DFT results

PBEsol on r2SCAN geometries run on IrSi [Pnma], W on Si's site (remark: not checked against measurements) finished: defect formation energy of dissolved W, chemical potentials fixed by bulk W and bulk Si = 2.74 eV
RPBE ΔSCF on r2SCAN+rVV10 geometries run on Cu(100) (clean surface), Si atom (bonded to N and 3 C) of intact adsorbed SiMe3(NMe2), surface coverage 0.99 nm⁻² (remark: its lab check passed, but had no case like this; the hole is probably overscreened in this small cell) finished: Si 2p3/2 binding energy (referenced to the Fermi level, calibrated to one measured line) = 101.22 eV
r2SCAN run on amorphous InGaZnO4 (a-InGaZnO4), O atom (neighbours Zn at 1.95 Å (which has 5 O), Ga at 2.06 Å (5 O), In at 2.10 Å (5 O), In at 2.21 Å (6 O); 2.57 Å from the defect) at an O vacancy with one H 2.9 Å away (charge 0; as H on metal; the missing O was bonded to 3 In and 1 Ga; the metals nearest to the vacant site are In at 1.8 Å, In at 2.2 Å, Ga at 2.2 Å, In at 3.4 Å and In at 3.6 Å) (remark: a learned potential made the glass; it may ionize in a larger cell; this form is never the stable one in HSE06) finished: atomic s spin population ρ_s in the PAW sphere = 0.003 electrons, p-electron spin moment of the atom within its PAW sphere = 0.048 electrons
PBEsol run on In diffusion in fcc Ir (bulk) (remark: the same calculation in r2SCAN missed its lab check) finished: migration energy of the In–vacancy pair on Ir sites = 2.76 eV
HSE06//r2SCAN+rVV10 run on hexagonal La2O3(0001), initially bare, with 1.7 O per nm² each replaced by 2 Br, reaction O(surface) + Br2(g) → 2 Br(surface) + 1/2 O2(g), periodic surface cell, 1.20 nm² in area (remark: not checked against measurements) finished: mean ΔE_rxn from zero up to this coverage = -1.16 eV
r2SCAN+rVV10 run on (111) facet of SrF2, reaction Sr(CO)* + CO(g) → Sr(CO)2* at a top Sr atom (originally bonded to 7 F), periodic surface cell, 1.29 nm² in area (remark: not checked against measurements; a state may be metastable) finished: reaction energy of the ligand uptake step = 1.67 eV
HSE06 run on 4H-silicon carbide, complex formed by B at the C position and Be at the Si position, 4H polytype, charge -2, spin 1/2, on the hexagonal site of Si and the quasi-cubic site of C, about Cs symmetry, nucleus: Be with 3 C at 1.85 Å and 1 B at 2.12 Å, part of the defect, 2.12 Å from the atom with the most spin finished: smallest in absolute value of the three ⁹Be principal hyperfine couplings = -3.12 MHz, intermediate-magnitude principal ⁹Be hyperfine value = -3.17 MHz, largest-magnitude principal ⁹Be hyperfine value = -13.3 MHz
PBEsol run on fcc Al Σ11 (113)[1-10] symmetric tilt grain boundary containing Zr solute, Γ = 1/0.93 atoms/nm² (remark: the same calculation in r2SCAN missed its lab check; may depend on the cell's size) finished: minimum segregation energy over all sites, relative to a substitutional site in bulk Al (negative if bound) = -0.22 eV